Simulation summary

Ca<sub>8</sub>As<sub>5</sub>P in I-4, #82, neutral Ca vacancy (V<sub>Ca</sub>) (site 1 of 2), 28-atom cell, from the pure elements; HSE06 hybrid DFT (remark: doubtful: it includes the strain energy of another functional's geometry); defect formation energy 2.36 eV